β-Si3N4(0001) with 6.0 NH2 and 6.0 NH per nm², band of the antisymmetric N-H stretch of hydrogen-bonded NH2 bonded to Si (one mode per cell) at the reacting site before the step N-MoF5* + N2H4 → N-MoF4(NHNH2)* + HF (earlier: MoF6 binds at N-H and loses F as HF; one surface proton had also moved), 1.5 nm² cell by r2SCAN+rVV10 => d(H···F/N) 2.36 Å